Calculated properties

With rVV10, we obtain for hexagonal ordered W0.75Mo0.25Te2 [P-6m2] a V/N of 26.6 A^3/atom.
Calculations on rhombohedral ordered GaAs0.4Sb0.6 [R3m] (+1% biaxial strain in the (0001) plane) with PBEsol yield a V/N of 26.6 A^3/atom.